AgCoCu2 in P2/m by revTPSS => near-Fermi-level density of states (DOS, window half-width ≈ 0.2 eV) 0.700 states/eV per atom, average band velocity magnitude at E_F 3.413 10⁵ m/s, spin polarization near the Fermi level -57.33 %, highest spin magnetic moment among all atomic sites 1.811 μ_B
MoO4W in P-421m by DFT-PBEsol => mean atomic volume 11.0 Å3/atom
VRe3P4 in Pmm2 by DFT (LDA) => near-Fermi-level density of states (DOS, window half-width ≈ 0.2 eV) 0.415 states/eV per atom
lanthanum oxide (La2O3) in P6/mmm, +2% biaxial strain in the (0001) plane, other dimensions held by DFT-PBEsol => static ε_r 26.1 [measured: unstrained La2O3 (P-3m1): static permittivity = 30 (approximate)]
MoTiSe3Te, sheet by PET-OMat-S (machine-learned potential) => enthalpy of formation -0.67 eV/atom
CeMg in Pm-3m, +0.8% uniaxial strain along [001] by PW91 (remark: without LO-TO splitting) => top zone-centre optical mode 215 cm^-1
MgO2Zn in R3m by WC => mean atomic volume 11.8 Å3/atom
In3Te4 in Fd-3m by PET-MAD-S 1.6 (machine-learned potential) => enthalpy of formation -0.40 eV/atom
FeMnNi2 in Pmm2, -1.2% uniaxial strain along [100] by DFT-PBEsol => mean atomic volume 10.5 Å3/atom
Co4Si4VZr in C2/m, on the lattice of Co4HfZrSi4 by DFT-PBE => near-Fermi-level density of states (DOS, window half-width ≈ 0.2 eV) 0.675 states/eV per atom, spin polarization near the Fermi level 20.17 %, highest spin magnetic moment among all atomic sites 1.517 μ_B
zincblende cadmium telluride in F-43m, at 1 GPa by DFT-PBEsol => calculated VBM–CBM gap 0.71 eV [measured: CdTe (sphalerite, F-43m) at ambient pressure: band gap = 1.5 eV (at Γ)]
GdP2Pd2 in I4/mmm, on the lattice of CaPd2P2 by DFT-PBE => near-Fermi-level density of states (DOS, window half-width ≈ 0.2 eV) 0.367 states/eV per atom, spin polarization near the Fermi level -17.44 %, highest spin magnetic moment among all atomic sites 6.898 μ_B